Simulation summary

Calculations on monoclinic CdZn₃S₃Te (Cm) with HSE12s yield a calculated Eg^dir of 1.268 eV.
Calculations on a (100)-oriented orthorhombic Ba₂HgAsBi surface (Cmc2₁) (film 9.5 angstroms in thickness) with DFT (PBEsol) yield a calculated Eg^dir of 0.203 eV.